- gas-phase reaction Ir(allyl)(C2H4)2 → Ir(C2H4)2 + allyl: ωB97M-V//PBE0-D3(BJ) (remark: not checked against measurements) bond dissociation enthalpy, ΔH_298 259.0 kJ mol⁻¹, Gibbs free energy of reaction at 298 K and 1 bar 202 kJ mol⁻¹, Gibbs free energy of reaction at 500 K and 1 bar 163 kJ mol⁻¹, Gibbs free energy of reaction at 700 K and 1 bar 125 kJ mol⁻¹
- the gas-phase reaction GaH2(OEt) → GaH(OEt) + H: r2SCAN-D4//PBE0-D3(BJ) (remark: not checked against measurements) bond dissociation enthalpy, ΔH_298 320.3 kJ mol⁻¹
- gas-phase reaction PtMe2(cod) → PtMe2 + cod, cod: 1,5-cyclooctadiene: CCSD(T)//PBE0-D3(BJ) (remark: not checked against measurements) bond dissociation enthalpy, ΔH_298 234.5 kJ mol⁻¹
- gas-phase reaction SeMeEt → SeMe + Et: ωB97M-V//PBE0-D3(BJ) bond dissociation enthalpy, ΔH_298 250.8 kJ mol⁻¹, Gibbs free energy of reaction at 298 K and 1 bar 200 kJ mol⁻¹, Gibbs free energy of reaction at 500 K and 1 bar 165 kJ mol⁻¹, Gibbs free energy of reaction at 700 K and 1 bar 130 kJ mol⁻¹
- the gas-phase reaction TiI2 → TiI + I: r2SCAN-D4//PBE0-D3(BJ) bond dissociation enthalpy, ΔH_298 338.0 kJ mol⁻¹
- gas-phase reaction Y(EtCp)3 → Y(EtCp)2 + EtCp: ωB97M(2)//PBE0-D3(BJ) (remark: not checked against measurements) bond dissociation enthalpy, ΔH_298 398.9 kJ mol⁻¹
- gas-phase reaction WF5(OSiMe3) → WF5 + OSiMe3: PBE0-D3(BJ) (remark: not checked against measurements) bond dissociation enthalpy, ΔH_298 443.5 kJ mol⁻¹, ΔS_rxn at 298 K and 1 bar 191 J/(mol K)
- the gas-phase reaction Mn(MeCp)(CO)3 → Mn(MeCp)(CO)2 + CO: r2SCAN-D4//PBE0-D3(BJ) (remark: this method missed its lab check; a ground state's spin is unsure) bond dissociation enthalpy, ΔH_298 240.0 kJ mol⁻¹